[r²SCAN+rVV10] orthorhombic germanium monosulfide(100) surface, outermost layer Ge, subsurface S: surface energy = 0.25 J m⁻²
[r²SCAN+rVV10 with HSE06 band edges] Na₃SiSe₄ in P2₁/c, monoclinic: p-type doping limit above the VBM = 0.72 eV